Task: estimate the r2SCAN+rVV10 on rev-vdW-DF2 geometries result for an ordered monolayer of the carboxylic acid C12H24O3 (R-COOH → RCOO* + ½ H2, R = 11-hydroxyundecyl) on bare NiAl(110) (remark: this kind of calculation missed its lab check).
Answer: packing density with the lowest energy per molecule (out of 3.46 and 4.33) 4.33 molecules/nm²

Task: estimate the BEEF-vdW on rev-vdW-DF2 geometries result for an ordered monolayer of the alkyne C12H5F17 (R-C≡CH → RCC* + ½ H2, R = 1H,1H,2H,2H-perfluorodecyl) on pristine Cu(100) (remark: this kind of calculation missed its lab check).
Answer: packing density with the lowest energy per molecule (out of 2.25, 2.63 and 3.16) 2.63 molecules/nm²

Q: What does r2SCAN+rVV10 on rev-vdW-DF2 geometries give for an ordered monolayer of the sulfonic acid C18H38O3S (R-SO3H → RSO3* + H*, R = octadecyl, H* on a surface anion) on bare rutile SnO2(110) (remark: this kind of calculation missed its lab check; sensitive to the slab's thickness; at one density or more, not every molecule is bonded to the surface)?
A: The packing density with the lowest energy per molecule (out of 2.33, 3.11 and 4.66) is 2.33 molecules/nm².

Task: estimate the optB88-vdW on rev-vdW-DF2 geometries result for an ordered monolayer of the alkene C10H20 (Ge-H* + R-CH=CH2 → Ge-CH2CH2R*, R = octyl) on H-terminated Ge(111) (one H per surface Ge atom) (remark: this kind of calculation missed its lab check).
Answer: packing density with the lowest energy per molecule (out of 3.61 and 4.81) 4.81 molecules/nm²

Task: estimate the rev-vdW-DF2 result for an ordered monolayer of the alcohol C10H5F17O (R-OH → RO* + ½ H2, R = 1H,1H,2H,2H-perfluorodecyl) on pristine Ta(110) (remark: this kind of calculation missed its lab check).
Answer: packing density with the lowest energy per molecule (out of 2.61, 3.26 and 3.72) 3.26 molecules/nm²

Q: What does rev-vdW-DF2 give for an ordered monolayer of the amine C12H27N (R-NH2 → RNH2*, R = dodecyl) on pristine Au(111) (remark: this kind of calculation missed its lab check; without the herringbone reconstruction; at one density or more, not every molecule is bonded to the surface)?
A: The packing density with the lowest energy per molecule (out of 3.92, 4.58 and 5.49) is 5.49 molecules/nm².

Q: What does BEEF-vdW on rev-vdW-DF2 geometries give for an ordered monolayer of the phosphonic acid C7H9O3P (R-PO(OH)2 → RPO3H* + ½ H2, R = benzyl) on bare Ag(111) (remark: this kind of calculation missed its lab check)?
A: The packing density with the lowest energy per molecule (out of 3.47, 3.97 and 4.63) is 3.47 molecules/nm².

Q: What does rev-vdW-DF2 give for an ordered monolayer of the phosphonic acid C8H19O3P (R-PO(OH)2 → RPO3H* + H*, R = octyl, H* on a surface anion) on bare GaN(10-10) (remark: this kind of calculation missed its lab check; at one density or more, protons moved, so the layer isn't quite the equation's product)?
A: The packing density with the lowest energy per molecule (out of 2.43, 3.04 and 4.06) is 3.04 molecules/nm².